DFT results

rhombohedral Al₂Cu₃AgCo₂ (R3m, No. 160); optB88-vdW; magnetic moment 0.14 μB/atom
CaSnTe2 (P4/mmm); HSE06 hybrid DFT; volume 32.4 Å³/atom
tetragonal Al₂PdCo₂IrMn₂ (P-4m2, No. 115); SevenNet-l3i5 (machine-learned potential); volume 13.1 Å³/atom
monoclinic Zn₃MgPb₂S₆ (Pm, No. 6), using the Cd₂MgZn₃S₆ cell parameters; TASK; calculated smallest direct gap 2.524 eV